Computed values

Crystal & Space group & System & Functional & Remark & Result \\
\hline
BaRuO3 & P63mc & - & r²SCAN & doubtful: the cell's symmetry or starting geometry may have kept it from a lower structure & density of states within about 0.4 eV of the Fermi energy 0.584 states/eV per atom \\
Ba2SrPd4Bi3 & C222 & Pb substituting for Bi (5-fold site), 1 in 9 & PBEsol & - & energy of substitution 0.39 eV \\
Ge3Sn5 & I-42m & - & rSCAN & - & density of states within about 0.4 eV of the Fermi energy 0.052 states/eV per atom \\
monoclinic SrMg3SnN4 & Cm & (010) facet, 3.4 Å slab & WC & doubtful: it includes the strain energy of another functional's geometry & surface energy per unit area 1.46 J m⁻² \\
tetragonal CaPtZnAl2 & I4mm & (100) facet, 6.2 Å slab & HSE06 & doubtful & WF 3.71 eV \\
cubic ZrRuNiIn & F-43m & (110) facet, 4.5 Å slab & PBEsol & - & surface energy per unit area 1.60 J m⁻² \\
trigonal MnNb2S4Se2 & P3m1 & Zr-on-Nb substitution (Zr_Nb) (site 2 of 2), 1 out of 8 & rVV10 & not the ground state & density of states within about 0.4 eV of the Fermi energy 0.596 states/eV per atom; DOS spin polarization near EF -8.62 %; net spin magnetization integrated over the cell 14.31 Bohr magnetons; largest single-site spin moment (m_max) 2.795 Bohr magnetons \\
rhombohedral KCdN3O6 & R3 & Sr-on-K substitution (Sr_K), 1 out of 4 & r²SCAN & - & net spin magnetization integrated over the cell 1 Bohr magnetons; largest single-site spin moment (m_max) 0.078 Bohr magnetons \\
orthorhombic BaEr2NiO5 & Immm & - & HSE06 & doubtful & theoretical band-gap energy 2.57 eV \\
tetragonal TaPd11Sn4 & P4/mmm & middle dopant pair & PBEsol & - & theoretical gap between the highest occupied and lowest unoccupied levels 0.000 eV \\
orthorhombic CoNi2B & Cmcm & (110) facet, 10.3 Å slab & PBEsol & - & mean distance to the closest neighbouring atom 1.983 Å; extent of the slab's atomic coordinates along the surface normal 9.435 Å; minimum distance between any two atoms 1.896 Å \\
hexagonal silica (SiO2) & P6322 & Be-on-Si substitution (Be_Si), 1 out of 12 & MVS & doubtful: the cell's symmetry or starting geometry may have kept it from a lower structure & largest single-site spin moment (m_max) 0.384 Bohr magnetons \\
Ba3Fe2InO9 & P-3m1 & Al substituting for Fe, 1 in 4 & PBEsol & - & density of states within about 0.4 eV of the Fermi energy 0.333 states/eV per atom; DOS spin polarization near EF -10.11 %; net spin magnetization integrated over the cell 9.465 Bohr magnetons; largest single-site spin moment (m_max) 2.351 Bohr magnetons \\
monoclinic IrAgBi2O8 & P2/m & neutral O vacancy defect (Vac_O) (site 2 of 3), pure-element reservoirs, 24-atom supercell & MACE-MPA-0 (machine-learned potential) & doubtful & formation energy E_f 1.21 eV \\
NbMo3S8 & - & 2D sheet & PBEsol & - & WF 5.92 eV \\
orthorhombic Pt5NiGe4 & Amm2 & (010) facet, 5.2 Å slab & r²SCAN & - & WF 5.15 eV \\
monoclinic niobium tetratelluride (NbTe4) & C2/c & Rh-on-Nb substitution (Rh_Nb), 1 out of 6 & PBEsol & - & a 9.259 Å; b-axis lattice constant 9.187 Å; c lattice constant 6.799 Å; doped-site bond distance d_avg, averaged over the 8 nearest neighbours 2.796 Å; relative change in volume per atom 0.692 % \\
orthorhombic WAl2 & Fmmm & - & PBEsol & - & cell volume per atom 15.1 Å³ per atom \\
monoclinic V2IrTe6 & C2/m & - & r²SCAN & - & cell volume per atom 24.9 Å³ per atom \\
triclinic GaS2 & P-1 & 2D sheet, 3 layers thick & HSE06+D3 & - & mean distance to the closest neighbouring atom 2.206 Å; thickness excluding van der Waals radii 13.08 Å; average spacing between adjacent layers 5.174 Å \\
orthorhombic In2PSb & Amm2 & (110) facet, 6.4 Å slab & PBEsol & - & density of states within about 0.2 eV of the Fermi energy 0.407 states/eV per atom \\
rocksalt strontium sulfide & Fm-3m & (110) facet, 6.3 Å slab & HISS & - & ionization energy 4.58 eV \\
trigonal Y2CI2 & P-3m1 & 2D sheet, layer count 1 & optB88-vdW & - & ionization energy 5.37 eV \\
rhombohedral Ba2SrCr2O8 & R3m & neutral O vacancy defect (Vac_O) (site 4 of 4), periodic cell with 26 atoms & r²SCAN & - & density of states within about 0.4 eV of the Fermi energy 0.269 states/eV per atom; DOS spin polarization near EF 99.84 %; net spin magnetization integrated over the cell 6 Bohr magnetons \\